Within r2SCAN, MgCdZn2Te4 in P3m1 is found to have a density of 5.123 g/cm³, a mean distance to the nearest neighbour of 2.696 Å, a lattice constant a of 4.447 Å, a lattice constant c of 14.72 Å and a mean distance from the Te site to its 4 nearest neighbours of 2.737 Å. CsInZrF6 in C2 was studied in PBEsol, where its formation energy equals -3.10 eV/atom. Within r2SCAN, Ga3AlP2N2 in Pm is found to have a volume of 15.2 Å³/atom. Within B1WC, HfTi2S6 in P-31m is found to have a computed smallest direct gap of 1.632 eV.